Computed values

tetragonal ordered Hf0.25Zr0.75O2 (#121), -1% uniaxial strain along [110]
functional: PBEsol
a: 5.053 Å
unit-cell parameter c: 10.35 Å
mass per unit volume: 7.295 g/cm3
mean distance to the closest neighbouring atom: 2.068 Å
shortest bond length from O to its first coordination sphere: 2.061 Å
maximum distance from O to its first-shell neighbors: 2.080 Å

RuIr2Ni3Si3 (Amm2)
functional: SevenNet-l3i5 (machine-learned potential)
lowest q = 0 optical phonon frequency ν_opt (minus sign if imaginary): 85.57 cm⁻¹

trigonal VWNb2S8 (#156)
functional: LDA
remark: doubtful: it includes the strain energy of another functional's geometry
E_f: -1.12 eV per atom

trigonal Cd4Mg2Se3Te3 (#156), -0.8% uniaxial strain along [11-20]
functional: MACE-MPA-0+D3(BJ) (machine-learned potential)
E(ε) − E(0): 0.217 meV/atom
stress along the uniaxial loading direction (positive for tension): -0.279 GPa

tetragonal Ni2AsBr (#115), +3.6% uniaxial strain along [100], other dimensions held
functional: WC
E(ε) − E(0): 7.229 meV/atom
stress along the uniaxial loading direction (positive for tension): 3.606 GPa

Sn2S3Se (P3m1)
functional: GW (G₀W₀@LDA)
calculated Eg: 0.87 eV

trigonal WVSSe3 (#156)
functional: LDA
mean density of states in a window of roughly ±0.2 eV centred on EF: 0.440 states/eV per atom
spin polarization near EF: -29.01 %
maximum site-projected spin moment: 0.580 μB

Sn6SSe2Te3 (C2/m), -1% biaxial strain in the (001) plane
functional: PBEsol
E(ε) − E(0): 1.317 meV/atom
average in-plane stress (σxx + σyy)/2 (tensile > 0): -0.740 GPa

orthorhombic HfZrPb2O6 (#25), -2% biaxial strain in the (001) plane
functional: PBEsol
E(ε) − E(0): 8.603 meV/atom
average in-plane stress (σxx + σyy)/2 (tensile > 0): -4.476 GPa

IrNiGeSi (Pmn21)
functional: PET-OMat-S (machine-learned potential)
lowest q = 0 optical phonon frequency ν_opt (minus sign if imaginary): 82.64 cm⁻¹

orthorhombic Ti4CN3 (#65), +2% biaxial strain in the (001) plane, other dimensions held
functional: r²SCAN
mean distance to the closest neighbouring atom: 2.146 Å
shortest bond length from Ti to its first coordination sphere: 2.139 Å
maximum distance from Ti to its first-shell neighbors: 2.209 Å

orthorhombic SnSi2Ge3 (#21), +2% biaxial strain in the (001) plane
functional: GFN1-xTB (tight binding)
mean atomic volume: 24.8 Å³/atom